Calculated properties

reaction Ru(cyclo[C(CH(CH3)2)CHCHC(CH2)CHCH])(chd)* → Ru(chd)* + cyclo[C(CH(CH3)2)CHCHC(CH2)CHCH]* on Ru(0001), chd: 1,3-cyclohexadiene
functional: optB88-vdW//rev-vdW-DF2
remark: this method puts whole depositions too far uphill
energy of reaction with all species adsorbed separately: -0.47 eV

dissociation of adsorbed SiH<sub>3</sub>Cl into adsorbed SiH<sub>3</sub> and Cl on the Co/Si-terminated CoSi(100) surface
functional: rev-vdW-DF2
remark: not checked against measurements
energy of reaction with all species adsorbed separately: -0.06 eV

reaction Al(CH3CH(CH2)CH3)2* → Al(CH3CH(CH2)CH3)* + CH3CH(CH2)CH3* on Al-terminated γ-TiAl(110)
functional: r²SCAN+rVV10//rev-vdW-DF2
remark: this method puts whole depositions too far uphill; the slab's lower magnetic state isn't used
energy of reaction with all species adsorbed separately: -0.05 eV

elementary step *NO → *N + *O on Rh(111)
functional: rev-vdW-DF2
remark: not checked against measurements
energy of reaction with all species adsorbed separately: -0.97 eV

bare (111) face of copper, reaction [C4H9S]* + AlMe2(OiPr) → Me* + [C4H9S]AlMe(OiPr) (AlMe2(OiPr) = isopropoxodimethylaluminium) at a full inhibitor layer of butanethiol (bound by BuSH → C4H9S* + ½ H2; 6.1 per nm²), less one molecule per cell,, 1.48 nm² supercell
functional: rev-vdW-DF2//r²SCAN+rVV10
remark: not checked against measurements
adsorbed-product state energy with respect to the isolated reactants: 0.24 eV

the reaction MoO(OH)N* → MoO2N* + H* on Mo/N-terminated β-Mo2N(001)
functional: RPBE//rev-vdW-DF2
remark: this method puts whole depositions too far uphill
energy of reaction with all species adsorbed separately: -0.16 eV

amorphous Si3N4 with 4.3 NH2 and 4.3 NH per nm², etch step (*N)3Si(NH2) + HF(g) + NH3(g) → (*N)3SiF + NH3(g) + NH3(g) (HF replacing NH2, with NH3 as the proton's relay), at the Si that starts bonded to N at 1.72, N at 1.75, N at 1.77 and N at 1.77 Å, whose 1.72 Å bond breaks, 1.16 nm² cell
functional: r²SCAN+rVV10
remark: not checked against measurements; its edge-sharing tetrahedra may be unusually reactive; one patch of a glass that a learned potential made; one site of one small amorphous model; the surface is metastable, as it has a lower form
reaction energy ΔE<sub>r</sub> (free reactants → free products): -1.06 eV
relative energy of the adsorbed product state (separated reactants = 0): -1.73 eV
ΔE for desorbing both volatile reaction products: 0.67 eV

SiHCl<sub>3</sub>(ads) → SiCl<sub>3</sub>(ads) + H(ads) on Si-terminated tetragonal WSi<sub>2</sub>(112)
functional: rev-vdW-DF2
remark: not checked against measurements
energy of reaction with all species adsorbed separately: -1.30 eV

CO<sub>2</sub>(ads) → CO(ads) + O(ads) on Ni-terminated δ-Ni<sub>2</sub>Si(100) (axes b < a < c)
functional: optB88-vdW//rev-vdW-DF2
remark: not checked against measurements
energy of reaction with all species adsorbed separately: -1.00 eV

Si(100)-(2×1) slab fully Cl-capped at the dimers, one Cl per dimer atom, etch step (*Ge)SiCl3 + *Ge-Cl → *Ge-*Ge + SiCl4(g) (SiCl4 leaving, with a neighbour's Cl; once the site has reacted with 2 Cl2; Ge in place of three of the site's Si neighbours), 1.18 nm² surface cell
functional: rev-vdW-DF2//r²SCAN+rVV10
remark: not checked against measurements; includes the strain of a crowded layer; other bonds change too
ΔE<sub>r</sub> for forming the adsorbed products, before they desorb: -1.17 eV

O-terminated TiN(111) with 1 ML O on the sites of the next N layer and H on 1/3 of the O atoms, reaction Ru(tmm)(CO)3 → Ru(tmm)(CO)2* + CO (Ru(tmm)(CO)3 = tricarbonyl(trimethylenemethane)ruthenium) at a full inhibitor layer of trimethoxy(propyl)silane (bound by Si(nPr)(OMe)3 + H* → SiC5H13O2* + CH4O; 1.8 per nm²), 1.62 nm² supercell
functional: optB88-vdW//r²SCAN+rVV10
remark: not checked against measurements; the separated products may be too high
net reaction energy with reactants and products at infinite separation: 1.40 eV

surface step NbBr<sub>5</sub>* + H* ⟶ NbBr<sub>4</sub>* + HBr* on NbSi<sub>2</sub>(10-12) terminated by Si
functional: rev-vdW-DF2
remark: this method puts whole depositions too far uphill
energy of reaction with all species adsorbed separately: 0.79 eV

elementary step Al(N(CH3)2)2* + RuCl4* → Al(N(CH3)2)2Cl* + RuCl3* over RuAl(100) with Al termination
functional: RPBE//rev-vdW-DF2
remark: this method puts whole depositions too far uphill; a bond is so stretched that an adsorbate may be little more than its pieces
energy of reaction with all species adsorbed separately: -0.79 eV

surface reaction SiF<sub>3</sub>I* → SiF<sub>2</sub>I* + F* on the Si-terminated PtSi(011) surface (axes b < a < c)
functional: RPBE//rev-vdW-DF2
remark: not checked against measurements
energy of reaction with all species adsorbed separately: -1.18 eV

loss of one H atom from adsorbed CH<sub>2</sub>CHCHCH<sub>2</sub>O to the Ir(211) surface, leaving CH<sub>2</sub>CHCHCHO* and H*
functional: RPBE//rev-vdW-DF2
remark: not checked against measurements
energy of reaction with all species adsorbed separately: -0.59 eV

bare (110) face of tungsten, reaction MoCl5 → MoCl4* + Cl* at a full inhibitor layer of 1,2-ethanedithiol (bound by ethanedithiol → C2H4* + 2 S* + H2; 2.0 per nm²), 1.48 nm² supercell
functional: r²SCAN+rVV10
remark: not checked against measurements; the inhibitors move aside, over an unknown barrier
adsorbed-product state energy with respect to the isolated reactants: -3.04 eV

amorphous-phase Al<sub>2</sub>O<sub>3</sub>, reaction Al-O + HCl → Al-Cl + H-O of one molecule with one Al-O bond, averaged over 3 representative bonds
functional: r²SCAN on r²SCAN+rVV10 geometries
remark: the same calculation in r2SCAN+rVV10 missed its lab check on reaction energies; a learned potential made the glass; the search is unsure in glasses with a metal; many such bonds gave no path; at some sites the attacked bond doesn't fully break
reaction energy relative to the gas-phase molecule and the pristine glass (negative = exothermic): 2.96 eV

CH<sub>3</sub>CH<sub>2</sub>CH<sub>2</sub>(a) → CH<sub>3</sub>CHCH<sub>2</sub>(a) + H(a) on the Si-terminated (10-12) face of TaSi<sub>2</sub>
functional: rev-vdW-DF2
remark: not checked against measurements
energy of reaction with all species adsorbed separately: 0.28 eV

amorphous HfO<sub>2</sub> with 6.7 OH/nm², reaction O-[C3H9Si]* + Ru(EtCp)2 → O-Ru(EtCp)* + [C3H9Si]EtCp (Ru(EtCp)2 = bis(ethylcyclopentadienyl)ruthenium) at a full inhibitor layer of (dimethylamino)trimethylsilane (bound by SiMe3(NMe2) + H* → SiC3H9* + C2H7N; 2.5 per nm²), less one molecule per cell,, 1.19 nm² supercell
functional: r²SCAN+rVV10
remark: not checked against measurements; one patch of a glass that a learned potential made
adsorbed-product state energy with respect to the isolated reactants: 2.94 eV
net reaction energy with reactants and products at infinite separation: 3.43 eV

otherwise H-covered Si(001)-2×1, reaction BCl3(g) → BCl2* + Cl* (dissociative adsorption) at neighbouring atoms of two dimers in one row (bare Ge and bare Ge), 2.36 nm² cell
functional: rev-vdW-DF2//r²SCAN+rVV10
remark: not checked against measurements
energy of reaction, from isolated reactants to product: -1.72 eV

dissociation of adsorbed CH<sub>2</sub>NH into adsorbed CH<sub>2</sub>N and H on the Hf/N-terminated HfN(100) surface
functional: RPBE//rev-vdW-DF2
remark: not checked against measurements; the program warned about an electronic state
energy of reaction with all species adsorbed separately: 0.14 eV

dehydrated surface of amorphous SiO<sub>2</sub> bearing strained, exposed Si centers and 1.4 free OH groups per square nanometer, reaction SiH3Cl → SiH3* + Cl*, 1.45 nm² supercell
functional: ωB97M-V//r²SCAN+rVV10
remark: not checked against measurements; one patch of a glass that a learned potential made; the slab has a lower form
adsorbed-product state energy with respect to the isolated reactants: -2.99 eV

elementary step SiF<sub>2</sub>CH<sub>3</sub>* + * → CH<sub>3</sub>* + SiF<sub>2</sub>* on Si-terminated TiSi<sub>2</sub>(111) in the C54 phase
functional: optB88-vdW//rev-vdW-DF2
remark: not checked against measurements
energy of reaction with all species adsorbed separately: 0.41 eV

fluorinated cubic bixbyite Y<sub>2</sub>O<sub>3</sub>(111) (bridging F: 3.1 nm⁻²), etch step HCl(g) → Cl (on 3 Y) + H (on 1 O) (HCl splitting its H-Cl bond, starting over Y and O), 1.94 nm² surface cell
functional: HSE06-D3(BJ)//r²SCAN+rVV10
remark: not checked against measurements
ΔE<sub>rxn</sub> from isolated reactants to product: -2.79 eV

elementary step *AlBr → *Al + *Br on Mo(321)
functional: optB88-vdW//rev-vdW-DF2
remark: this method puts whole depositions too far uphill
energy of reaction with all species adsorbed separately: -0.45 eV

hydrogenated amorphous silicon carbide (SiC:H) with 42% H (modelled as Si40C44H60), reaction Si-H + NH3 → Si-NH2 + H2 of one molecule with one Si-H bond, at one 1.49 Å bond picked as typical, with the attacked Si bonded to 1 H, 2 C and 1 Si, and the leaving H to 1 Si
functional: rev-vdW-DF2 on r²SCAN+rVV10 geometries
remark: the same calculation in r2SCAN+rVV10 missed its lab check on reaction energies; the glass is a bond-switching model
overall reaction energy from the separated molecule and glass to the reacted glass and gaseous by-product (negative if exothermic): -0.11 eV

amorphous SiCN:H dielectric whose H atomic fraction is 21% (represented by Si<sub>46</sub>N<sub>32</sub>C<sub>26</sub>H<sub>28</sub>), reaction Si-C + H2O → Si-OH + H-C of one molecule with one Si-C bond, at one 1.92 Å bond picked as typical, with the attacked Si bonded to 1 H, 1 N and 2 C, and the leaving C to 4 Si at angles of 97°, 111° and 119° to the bond
functional: PBE0-D3(BJ) on r²SCAN+rVV10 geometries
remark: the same calculation in r2SCAN+rVV10 missed its lab check on reaction energies; the glass is a bond-switching model; this glass's gap and easiest reactions may be those of defects
reaction energy relative to the gas-phase molecule and the pristine glass (negative = exothermic): -0.59 eV

borophosphosilicate glass (Si<sub>28</sub>B<sub>6</sub>P<sub>4</sub>O<sub>75</sub>, B:P:Si = 3:2:14), reaction P=O + HF → P(F)-OH of one molecule with one P=O bond, averaged over 3 representative bonds
functional: PBE0-D3(BJ) on r²SCAN+rVV10 geometries
remark: the same calculation in r2SCAN+rVV10 missed its lab check on reaction energies; the glass is a bond-switching model
reaction energy relative to the gas-phase molecule and the pristine glass (negative = exothermic): -0.14 eV

otherwise bare Si(001)-(2×1) with one Sb atom immediately beneath the site, reaction H* + H* → H2(g) (recombinative desorption) at the two atoms of one dimer (Si-H and Si-H), 2.36 nm² surface cell
functional: HSE06-D3(BJ)//r²SCAN+rVV10
remark: not checked against measurements
overall reaction energy, products separated: 2.12 eV
reaction energy, final state = products on the surface before desorption: 2.03 eV
desorption energy of the gas-phase product: 0.10 eV

amorphous TiO<sub>2</sub> with 4.1 OH/nm², reaction O-[C5H13O2Si]* + MoCl5 → O-MoCl4* + [C5H13O2Si]Cl at a full inhibitor layer of trimethoxy(propyl)silane (bound by Si(nPr)(OMe)3 + H* → SiC5H13O2* + CH4O; 2.0 per nm²), 1.46 nm² supercell
functional: HSE06-D3(BJ)//r²SCAN+rVV10
remark: not checked against measurements; one patch of a glass that a learned potential made
adsorbed-product state energy with respect to the isolated reactants: -1.46 eV
net reaction energy with reactants and products at infinite separation: -0.65 eV

native oxide of molybdenum, modeled as amorphous MoO<sub>3</sub> with 4.1 OH per nm², reaction O-H* + Ru(acac)2(CO)2 → O-Ru(acac)(CO)2* + Hacac (Ru(acac)2(CO)2 = bis(acetylacetonato)dicarbonylruthenium), 1.46 nm² supercell
functional: HSE06-D3(BJ)//r²SCAN+rVV10
remark: not checked against measurements; one patch of a glass that a learned potential made
net reaction energy with reactants and products at infinite separation: -0.78 eV

H/AlN(0001), with the reaction site excluded from the H coverage, reaction GaCH3(g) + NH2* → NH(GaH(CH3))* (insertion in a surface bond) at a surface Al atom, three out of four top-layer atoms carry H, as does an Al next to the site, 1.00 nm² simulation cell
functional: r²SCAN+rVV10
remark: not checked against measurements; the surface rearranged as it relaxed
energy of reaction, from isolated reactants to product: -2.32 eV